DFT-PBE gives Al2MoRh (space group P4/mmm, no. 123) a volume of 14.4 A^3/atom.

DFT-PBE gives Pb3C2Ge (space group P3m1, no. 156) a volume of 23.4 A^3/atom.